When Sc2Ru2Ga (P4/mbm, #127) is calculated with r2SCAN, the wavelength of the dip in reflectivity is 420 nm and the reflectance at the dip is 53 %.
When Hf4ZnGaC2 (P-6m2, #187) is calculated with r2SCAN, the wavelength of the dip in reflectivity is 540 nm and the reflectance at the dip is 37 %.
When BaYMn2O5 (P4/mmm) is calculated with r²SCAN+U, the wavelength of the dip in reflectivity is 720 nm and the reflectance at the dip is 5 %.
When Sc4Os7Ge6 (Im-3m, #229) is calculated with r2SCAN, the wavelength of the dip in reflectivity is 510 nm and the reflectance at the dip is 43 %.
We ran r2SCAN on Sc3GeN (P4/mbm) and found that its wavelength of the dip in reflectivity is 590 nm and its reflectance at the dip is 34 %.
When CaNi2SiP (I4mm, #107) is calculated with r2SCAN, the wavelength of the dip in reflectivity is 540 nm and the reflectance at the dip is 31 %.
We ran r2SCAN on Ca2Pt4InSb3 (P-4m2) and found that its wavelength of the dip in reflectivity is 450 nm and its reflectance at the dip is 34 %.
When CaZrPt2Ga2 (P-3m1, #164) is calculated with r2SCAN, the wavelength of the dip in reflectivity is 580 nm and the reflectance at the dip is 39 %.
We ran r2SCAN on YPt (Cmcm) and found that its wavelength of the dip in reflectivity is 620 nm and its reflectance at the dip is 40 %.
When HfIr7 (Fm-3m, #225) is calculated with r2SCAN, the wavelength of the dip in reflectivity is 410 nm and the reflectance at the dip is 57 %.
We ran r2SCAN on SrPdCu2Ga4 (R-3m, #166) and found that its wavelength of the dip in reflectivity is 410 nm and its reflectance at the dip is 43 %.
When La2CCl (R-3m, #166) is calculated with r2SCAN, the wavelength of the dip in reflectivity is 540 nm and the reflectance at the dip is 19 %.
We ran r²SCAN+rVV10 on C (P63/mmc, #194) and found that its wavelength of the dip in reflectivity is 460 nm and its reflectance at the dip is 23 %.
We ran r2SCAN on ZrAg2Zn3 (P4/mmm) and found that its wavelength of the dip in reflectivity is 440 nm and its reflectance at the dip is 41 %.
When Ti4AlGeC2 (P-6m2) is calculated with r2SCAN, the wavelength of the dip in reflectivity is 410 nm and the reflectance at the dip is 43 %.
When UFe2Ni (P4/mmm, #123) is calculated with r2SCAN, the wavelength of the dip in reflectivity is 450 nm and the reflectance at the dip is 51 %.